Computed values

## Ni₄GeSi₃ in R3, rhombohedral
r2SCAN meta-GGA results
remark: doubtful: it includes the strain energy of another functional's geometry
formation energy: -0.3 eV/atom

## Mg₂FeRhNi₄C₂ in I4/mmm, tetragonal
DFT (PBEsol) results
formation energy: -0.2 eV/atom

## Sc3Y2AlN6 in Cm
SevenNet-l3i5+D3(BJ) (machine-learned potential) results
formation energy: -1.8 eV/atom

## SrCaNb₂O₆ in Fm3̄m, cubic
r2SCAN meta-GGA results
remark: doubtful: it includes the strain energy of another functional's geometry
formation energy: -3.1 eV/atom

## Cd3Al2SiO8 in Cm
DFT-LDA results
formation energy: -2.3 eV/atom

## AgHgAsS3 in Cc
DFT (PBE) results
remark: doubtful: it includes the strain energy of another functional's geometry
formation energy: -0.3 eV/atom

## W₂SSe₃ in P3̄m1, trigonal
r2SCAN meta-GGA results
remark: doubtful: it includes the strain energy of another functional's geometry
formation energy: -0.7 eV/atom

## Mg4SSe3 in P3m1
DFT (PBEsol) results
formation energy: -1.3 eV/atom

## GaAlAs₂ in P3m1, trigonal
r2SCAN meta-GGA results
remark: doubtful: it includes the strain energy of another functional's geometry
formation energy: -0.5 eV/atom

## CdHfMoO₆ in P312, trigonal
LAK results
formation energy: -2.6 eV/atom

## GeSiO₄ in F4̄3m, cubic
DFT (PBE) results
formation energy: -2.0 eV/atom

## BiP in P6₃mc, hexagonal
DFT (PBE) results
formation energy: 0.2 eV/atom